O-site Cl dopant in a-InGaZnO$_4$ (270 K/ps quench), at an O site originally bonded to Ga at 1.87 Å, Zn at 2.03 Å, Zn at 2.05 Å, In at 2.26 Å; HSE06 (relaxed in HSE06) (remark: a learned potential made the glass; not checked against measurements; one site in one model; includes a lasting rearrangement of the glass); Fermi level, counted upwards from the conduction band minimum, at which the ion takes two electrons and parts into a neutral O vacancy and a distant ion (charge +1) 0.77 eV